{"compound": "CoPdY4", "space_group": "C2/c, no. 15", "system": "(001)-oriented surface, 10.2-Å-thick slab", "method": "r²SCAN", "density of states within about 0.2 eV of the Fermi level [states/eV per atom]": 1.010}
{"compound": "Pd4Si2Sr", "space_group": "P4_2/mnm, no. 136", "system": "(001)-oriented surface, 3.8-Å-thick slab", "method": "GGA-PBEsol", "remark": "doubtful", "density of states within about 0.2 eV of the Fermi level [states/eV per atom]": 0.706}
{"compound": "MnFe2Ge", "system": "(110) film, about 8 Å thick, with Co for the outermost Fe", "method": "HSE", "density of states within about 0.2 eV of the Fermi level [states/eV per atom]": 0.238, "spin polarisation near the Fermi level [%]": 5.79, "largest spin moment on one atom [μB]": 4.045}
{"compound": "Au2BiSn", "space_group": "Pmmn, no. 59", "system": "(100)-oriented surface, 6.6-Å-thick slab", "method": "HISS+SOC", "density of states within about 0.2 eV of the Fermi level [states/eV per atom]": 0.499}
{"compound": "AlMgY", "space_group": "P6_3/mmc, no. 194", "system": "(10-10)-oriented surface, 8.7-Å-thick slab", "method": "HSEsol", "density of states within about 0.2 eV of the Fermi level [states/eV per atom]": 0.844}
{"compound": "CrIr2Zn", "space_group": "P4/mmm, no. 123", "method": "MS-B86bl", "density of states within about 0.2 eV of the Fermi level [states/eV per atom]": 0.644, "mean Fermi velocity [10⁵ m/s]": 5.151}
{"compound": "Cr4Ni", "space_group": "Fmmm, no. 69", "system": "(010)-oriented surface, 3.9-Å-thick slab", "method": "HSE12", "density of states within about 0.2 eV of the Fermi level [states/eV per atom]": 0.466}
{"compound": "CuMo4Nb5", "space_group": "P4/mmm, no. 123", "system": "(101)-oriented surface, 9.4-Å-thick slab", "method": "HSE12s", "density of states within about 0.2 eV of the Fermi level [states/eV per atom]": 0.679}
{"compound": "AsYZr", "space_group": "P4/nmm, no. 129", "system": "(100)-oriented surface, 8.1-Å-thick slab", "method": "vdW-DF-cx", "density of states within about 0.2 eV of the Fermi level [states/eV per atom]": 1.210}
{"compound": "Ni3P", "space_group": "Cmcm, no. 63", "method": "r²SCAN+rVV10", "density of states within about 0.2 eV of the Fermi level [states/eV per atom]": 0.405}
{"compound": "Au3Ge2", "space_group": "P-1, no. 2", "system": "(100)-oriented surface, 14.7-Å-thick slab", "method": "BEEF-vdW", "density of states within about 0.2 eV of the Fermi level [states/eV per atom]": 0.376}
{"compound": "Pt2Cu", "space_group": "R-3m", "system": "(10-11) surface, 11.6 Å film", "method": "HSE", "density of states within about 0.2 eV of the Fermi level [states/eV per atom]": 0.665}
{"compound": "Nb", "space_group": "Fd-3m, no. 227", "method": "WC", "density of states within about 0.2 eV of the Fermi level [states/eV per atom]": 1.048}
{"compound": "PtRu", "space_group": "P-6m2, no. 187", "system": "(11-20)-oriented surface, 8.2-Å-thick slab", "method": "GGA-PBEsol", "density of states within about 0.2 eV of the Fermi level [states/eV per atom]": 1.420}
{"compound": "In2NZr4", "space_group": "I4_1/amd, no. 141", "system": "(110)-oriented surface, 7.8-Å-thick slab", "method": "GGA-PBEsol", "density of states within about 0.2 eV of the Fermi level [states/eV per atom]": 1.012}
{"compound": "Ag3La4Sn", "space_group": "I4/mmm, no. 139", "system": "(100)-oriented surface, 10.8-Å-thick slab", "method": "GGA-PBEsol", "density of states within about 0.2 eV of the Fermi level [states/eV per atom]": 1.165}
{"compound": "Cu4Ni", "space_group": "I4/m, no. 87", "method": "LDA", "density of states within about 0.2 eV of the Fermi level [states/eV per atom]": 0.419}
{"compound": "Au2Ni", "space_group": "I4/mmm, no. 139", "system": "(110)-oriented surface, 8.0-Å-thick slab", "method": "LDA", "remark": "doubtful", "density of states within about 0.2 eV of the Fermi level [states/eV per atom]": 1.339}
{"compound": "Ti3Ir2CuGaAl2", "space_group": "Amm2", "system": "(010) surface, 12.4 Å film", "method": "r²SCAN", "density of states within about 0.2 eV of the Fermi level [states/eV per atom]": 0.638}
{"compound": "K2PdS2", "system": "slab model of the (100) surface, thickness ≈ 9 Å, Rb substituted for the outermost K", "method": "GGA-PBEsol", "density of states within about 0.2 eV of the Fermi level [states/eV per atom]": 0.176}
{"compound": "Hf5Ru6Zr", "space_group": "Cmmm, no. 65", "system": "(010)-oriented surface, 13.6-Å-thick slab", "method": "optB88-vdW", "density of states within about 0.2 eV of the Fermi level [states/eV per atom]": 0.537}
{"compound": "AlPt6Y2", "space_group": "C2/m, no. 12", "system": "(001)-oriented surface, 18.0-Å-thick slab", "method": "r²SCAN", "density of states within about 0.2 eV of the Fermi level [states/eV per atom]": 0.434}
{"compound": "O4TaW", "space_group": "Cm, no. 8", "system": "freestanding sheet, 2 monolayers", "method": "r²SCAN", "density of states within about 0.2 eV of the Fermi level [states/eV per atom]": 0.325}
{"compound": "BaCu2Si", "space_group": "Pmmn", "system": "(100) surface, 12.5 Å film", "method": "GGA-PBEsol", "remark": "doubtful", "density of states within about 0.2 eV of the Fermi level [states/eV per atom]": 0.393}